According to LAK on r2SCAN geometries, Sn-doped AlP (F-43m, 7.6×10²⁰ cm⁻³, 3.12% of Al sites substituted) (periodic neutral impurities, r2SCAN lattice of the undoped host, spin-orbit coupling neglected) (remark: not checked against measurements) has a carrier group velocity at the Fermi surface divided by that of the pristine host band, corrected for the array's zone folding of 0.94, a spectral weight of the unfolded band at the Fermi surface of 92 %, a fraction of the band's weight on tin at the Fermi surface of 9.5 % and a projected weight of the undoped band on the atom to be replaced, at the Fermi surface of 1.7 %. At the TASK on r2SCAN geometries level, heavily silicon-doped AlSb (F-43m, 1.1×10²¹ dopant atoms/cm³ on 6.25% of the antimony sites) (periodically arranged neutral impurities, cell dimensions from r2SCAN+rVV10 for the undoped crystal, no spin-orbit interaction) (remark: not checked against measurements) shows a carrier group velocity at the Fermi surface divided by that of the pristine host band, corrected for the array's zone folding of 1, a spectral weight of the unfolded band at the Fermi surface of 96 %, a fraction of the band's weight on silicon at the Fermi surface of 5.0 % and a projected weight of the undoped band on the atom to be replaced, at the Fermi surface of 5.4 %. According to TASK on r2SCAN geometries, crystalline InGaZnO₄ (R3m) at a substitutional As doping level of 1.4×10²¹/cm³ (In-site fraction 11.1%) (non-SOC calculation, crystal with distinct Ga and Zn layers, ordered array of charge-neutral dopants, local symmetry Cs, undoped lattice constants from r2SCAN) (remark: not checked against measurements; another form is close in energy, and other methods may prefer it) has a relative conduction band velocity at EF assuming one electron per dopant (doped over undoped, with the dopant-array band-folding correction) of 0.94, a Bloch spectral weight of the unfolded CB where EF would lie if each dopant donated one electron of 89 %, an As contribution to the conduction band at the energy reached by filling it with one electron per dopant of 1.8 % and a fraction of the conduction band on the replaced host atom prior to doping, at the filling level for one electron per dopant of 2.8 %. At the HSE06 on r2SCAN geometries level, Y-doped InP (F-43m, 6.1×10²⁰ cm⁻³, 3.12% of In sites substituted) (periodically arranged neutral impurities, cell dimensions from r2SCAN+rVV10 for the undoped crystal, no spin-orbit interaction) (remark: not checked against measurements) shows a relative conduction band velocity at EF assuming one electron per dopant (doped over undoped, with the dopant-array band-folding correction) of 0.93, a Bloch spectral weight of the unfolded CB where EF would lie if each dopant donated one electron of 91 %, an Y contribution to the conduction band at the energy reached by filling it with one electron per dopant of 2.8 % and a fraction of the conduction band on the replaced host atom prior to doping, at the filling level for one electron per dopant of 1.8 %.